4H-SiC in P6₃mc, O_C–O_C center, 4H polytype, charge +1, spin 1/2, on the hexagonal site of C and the hexagonal site of C, about C1 symmetry, nucleus: Si with 1 O at 1.68 Å, 2 C at 1.87 to 1.88 Å and 1 Si at 2.36 Å, 3.06 Å from the atom with the most spin by r2SCAN on HSE06 geometries (remark: this charge is never the stable one) => Voronoi spin population of the atom 0.083 electrons
diamond cubic Si in Fd3̄m, Ruᵢ defect, charge 0, spin 1, about Td symmetry, nucleus: Si with 4 Si at 2.35 to 2.39 Å and 1 Ru at 2.74 Å, 2.74 Å from the atom with the most spin, mean of 6 alike by r2SCAN on HSE06 geometries => Voronoi spin population of the atom 0.006 electrons